Simulation summary

r2SCAN predicts that Ag3AsSe4 [P-43m] (remark: without LO-TO splitting) has a highest optical phonon frequency at Γ of 233 1/cm.
PBEsol predicts that YGeTe [P4/nmm] has an incompressibility of 67 GPa.
PBEsol predicts that Mo6RuAlC4 [P-6m2] has a theoretical band gap of 0.00 eV.
GW (G0W0@PBE) gives Ca2HgO2Cl2 [C2/m] a theoretical band gap of 5.36 eV.
PBEsol predicts that TiMoC [Cm] has a theoretical band gap of 0.00 eV.
HSE06 gives NaKSe [F-43m] a theoretical band gap of 2.94 eV.
rSCAN predicts that SrAlSi [I41md] has a density of states within about 0.2 eV of the Fermi energy of 0.396 states/eV per atom.
HSE06 predicts that FrScO2 [P6_3/mmc] has a theoretical band gap of 3.63 eV.
r2SCAN gives Ga3AlAsBi3 [Pmm2] (remark: without LO-TO splitting) a highest optical phonon frequency at Γ of 312 1/cm.
PET-OMat-S (machine-learned potential) gives Mg4Zn4S7Se [P3m1] a lowest ω_opt(Γ) (< 0 if imaginary) of 26.41 1/cm, a lattice thermal conductivity at 300 K, averaged over x, y and z of 9.381 W/(m·K), a κ_L (⊥ c, 300 K) of 11.01 W/(m·K), a lattice thermal conductivity in the c direction at 300 K of 6.122 W/(m·K) and an average lattice thermal conductivity of the isotopically pure crystal at 300 K of 9.726 W/(m·K).
r2SCAN predicts that Ga3Al2AsSb4 [R3m] (under uniaxial strain of -2.4% in the [0001] direction, other dimensions fixed) has an E_strain of 6.007 meV per atom and a σ_uniaxial (tensile > 0) of -2.916 GPa.
PBEsol predicts that SrMoF6 [I4/m] (+1% axial strain in the [110] direction) has a lowest ω_opt(Γ) (< 0 if imaginary) of 24.26 1/cm.
r2SCAN predicts that InGaAl3P5 [Imm2] has a length of lattice vector a of 3.927 Å, a b lattice parameter of 3.927 Å, a c-axis lattice parameter of 27.81 Å, a mass density of 3.255 g cm⁻³ and an average nearest-neighbor distance ⟨d_NN⟩ of 2.390 Å.
HSE06 predicts that HgZn7S6Te2 [P3m1] (biaxially strained by +1% in the (0001) plane) has a theoretical lowest direct bandgap of 0.999 eV.
HSE06 predicts that KNaCu2Br4 [I222] has a theoretical band gap of 3.41 eV.
PBEsol predicts that MgYIr2Ga2 [P-3m1] (remark: without LO-TO splitting) has a highest optical phonon frequency at Γ of 301 1/cm.